DFT results

| formula | symmetry | method | ΔE_f [eV/atom] | experiment |
|---|---|---|---|---|
| LaPtSi | I4₁md | r2SCAN+rVV10 | -1.23 | - |
| quartz-type aluminum arsenate | - | r2SCAN+rVV10 | -2.21 | formation enthalpy = -1431.1 kJ/mol (298.15 K) |
| W₂O₅Cl₂ | Cmm2 | r2SCAN+D4 | -2.02 | - |
| Li3CaMg2Ge3 | P-4m2 | r2SCAN | -0.43 | - |
| LaBr4O2(ClO2) | P-1 | r2SCAN+rVV10 | -0.83 | - |
| Li2CaMg2Cd5 | P4/mmm | PBEsol | -0.22 | - |
| K3TaTe2Se2 | Fmm2 | r2SCAN+rVV10 | -1.12 | - |
| Rb₄Au₂O | I4/mmm | r2SCAN | -0.61 | - |